DFT results

Within perturbation theory (r2SCAN), Be2GeSiN4 (space group I-4, no. 82) (temperature: 300, bands: hse06, carriers: holes, doping: 19) is found to have an electronic permittivity, as AMSET was given it of 4.6.
Within r2SCAN meta-GGA, the (110) surface of BaPbTi2O6 (space group I4mm, no. 107) is found to have a surface energy of 0.94 J/m².
SnSiTe2 (space group Cm, no. 8) was studied in HSE06 with spin-orbit coupling, where its excess of the least direct gap over the band gap by HSE06 with spin-orbit coupling equals 0.15 eV and its narrowing of HSE06's band gap by spin-orbit coupling equals 0.10 eV.
NaCaBiTi3O3F12 (space group Cc, no. 9) was studied in r2SCANh, where its calculated band gap equals 5.01 eV.
Within r2SCAN meta-GGA, MgZn7O8 (space group F-43m, no. 216) is found to have a density of 5.37 g/cm³, an energy above competing phases of 23 meV/atom and a cohesive energy of 3.95 eV/atom.
Within r2SCAN+rVV10, BaCd4Se2S3 (space group P-4m2) is found to have a bulk modulus of 56 GPa.
Within Boltzmann equation in the hybrid HSE06, PdGe2O6 (space group P4_2/mnm, no. 136) (temperature: 300) is found to have a mean lattice thermal conductivity in HSE06 at 300 K of 42.2 W/(m K), a lattice thermal conductivity in its worst direction at 300 K by the Boltzmann equation in HSE06 of 36.00 W/(m K), a ratio of the best direction's lattice thermal conductivity to the worst's at 300 K by the Boltzmann equation in HSE06 of 1.52, a mean width of the phonons, as a share of their frequency, at 300 K by the Boltzmann equation in HSE06 of 0.67 % and a share of the lattice thermal conductivity that is tunnelling between modes at 300 K by the Boltzmann equation in HSE06 of 1.26 %.
Within HSE06 hybrid DFT, CdSb2Br2 (space group R-3m, no. 166) is found to have a calculated least direct gap of 1.31 eV.
thiospinel ZnCo2S4 was studied in r2SCAN meta-GGA, where its volume equals 15.7 Å³ per atom.
The (100) surface of 3C-silicon carbide (space group F-43m, no. 216) was studied in r2SCAN+rVV10 (remark: may be polar), where its surface energy equals 3.79 J/m². As measured, SiC (phase not stated) has a mean surface energy of 2.8 J/m² (ceramic).
Within r2SCAN meta-GGA, wurtzite cadmium oxide is found to have a density of 6.56 g/cm³, an energy above competing phases of 78 meV/atom and a cohesive energy of 3.13 eV/atom. As measured, CdO (Fm-3m) has a cohesive energy of 147.5 kcal/mol, or 3.198 eV per atom (atomization energy per formula unit). As measured, CdO (monteponite, Fm-3m) has a density of 8.2386 g/cm³ (X-ray).
Within Boltzmann equation in r2SCAN+rVV10, MgAs2P2 (space group P4_12_12, no. 92) (temperature: 300) is found to have a mean lattice thermal conductivity at 300 K by the Boltzmann equation in r2SCAN of 6.33 W/(m K), a lattice thermal conductivity in its worst direction at 300 K by the Boltzmann equation in r2SCAN of 6.23 W/(m K), a ratio of the best direction's lattice thermal conductivity to the worst's at 300 K by the Boltzmann equation in r2SCAN of 1.02, a mean width of the phonons, as a share of their frequency, at 300 K by the Boltzmann equation in r2SCAN of 0.93 % and a share of the lattice thermal conductivity that is tunnelling between modes at 300 K by the Boltzmann equation in r2SCAN of 3.29 %.
Within r2SCAN meta-GGA, MgHfF6 (space group Fm-3m, no. 225) is found to have a density of 4.18 g/cm³, an energy above competing phases of -10 meV/atom and a cohesive energy of 5.66 eV/atom.
KTa2RuTe3 (space group P2_1/m, no. 11) was studied in r2SCAN meta-GGA, where its spin polarisation of the current, negative for the minority spin equals 0.00 %, its lowest plasma frequency of any direction equals 0.31 eV, its highest plasma frequency in r2SCAN equals 2.60 eV, its resistivity times mean free path equals 75.7 10⁻¹⁶ Ω m², its resistivity times mean free path, along the best axis equals 27.1 10⁻¹⁶ Ω m² and its root-mean-square Fermi velocity equals 3.27 10⁵ m/s.
Within an optimally tuned hybrid with spin-orbit coupling, Na4GaAlTa2O10 (space group Pmc2_1, no. 26) is found to have a calculated band gap of 5.46 eV.
The (101) surface of CdBe4Te5 (space group I-4m2, no. 119) was studied in r2SCAN+rVV10 (remark: may be polar), where its surface energy equals 0.58 J/m².
CuGeAsS (space group R3m, no. 160) was studied in HSE06 hybrid DFT, where its magnetic moment equals 0.00 μB per atom.
Na2YScSe4 (space group R-3m, no. 166) was studied in r2SCAN with the gap of HSE06, with independent particles, where its film's extinction coefficient k at 193 nm equals 1.48 and its film's refractive index n at 193 nm equals 2.35.
Within r2SCAN meta-GGA, Ti4ON3 (space group Pm-3m, no. 221) is found to have a phonon-limited resistivity at 300 K along the best direction in r2SCAN, with any correction for spin-orbit coupling of 27.25 μΩ cm and a product of density and phonon-limited resistivity at 300 K of 148.3 μΩ cm g/cm³.
GaAlGeSiAs2 (space group P3m1, no. 156) was studied in r2SCAN meta-GGA, where its lattice thermal conductivity along a at 300 K by the Boltzmann equation in r2SCAN equals 52.88 W/(m K), its lattice thermal conductivity along b at 300 K by the Boltzmann equation in r2SCAN equals 52.88 W/(m K), its lattice thermal conductivity along c at 300 K by the Boltzmann equation in r2SCAN equals 37.97 W/(m K), its free path beyond which half of the heat is carried at 300 K by the Boltzmann equation in r2SCAN equals 258.6 nm, its mean lattice thermal conductivity with one isotope of each element at 300 K by the Boltzmann equation in r2SCAN equals 51.70 W/(m K) and its share of the heat-carrying phonons' scattering that is by four-phonon collisions at 300 K by the Boltzmann equation in r2SCAN equals 9.8 %.
SrFe2O4 (space group Pnma, no. 62) (gap: HSE06, wavelength: 193, thickness: 500) was studied in r2SCAN+U with independent particles and HSE06's gap, where its spread of the onset of absorption between polarisations equals 0.23 eV, its absorption coefficient at 193 nm equals 64.30 per μm, its limiting solar efficiency of a film 500 nm thick equals 3.1 %, its electronic permittivity by independent particles equals 4.79 and its Abbe number equals 14.1.
Within Boltzmann transport at a constant relaxation time (r2SCAN's bands fitted to HSE06's, with spin-orbit coupling), Ba2SrPbTe4 (space group Pmma, no. 51) (temperature: 600, bands: hse06, doping: 21) is found to have a Seebeck coefficient with 10²¹ holes per cm³ at 600 K from the bands alone of 133 μV/K, a conductivity mass with 10²¹ holes per cm³ at 600 K of 1.05 mₑ, a complexity factor with 10²¹ holes per cm³ at 600 K of 3.8, a peak power factor with holes at 600 K for 10 fs of 50.5 μW/(cm K²), a peak power factor with holes at 600 K for 10 fs along the best axis of 105.2 μW/(cm K²) and a ratio of the best axis's peak power factor with holes at 600 K to the worst axis's at that doping of 6.0.
BaAgCuSiTe4 (space group P3_1, no. 144) (temperature: 300) was studied in HSE06 hybrid DFT, where its lattice thermal conductivity in its best direction at 300 K by the Boltzmann equation in HSE06 equals 0.58 W/(m K), its mean lattice thermal conductivity with one isotope of each element at 300 K by the Boltzmann equation in HSE06 equals 0.57 W/(m K), its share of the heat-carrying phonons' scattering that is by four-phonon collisions at 300 K by the Boltzmann equation in HSE06 equals 11.3 %, its free path beyond which half of the heat is carried at 300 K by the Boltzmann equation in HSE06 equals 32.5 nm, its lattice thermal conductivity along a at 300 K by the Boltzmann equation in HSE06 equals 0.58 W/(m K) and its lattice thermal conductivity along b at 300 K by the Boltzmann equation in HSE06 equals 0.58 W/(m K).
Within r2SCAN+rVV10, CuAlOTe (space group P4/nmm, no. 129) is found to have a formation energy of -1.11 eV per atom.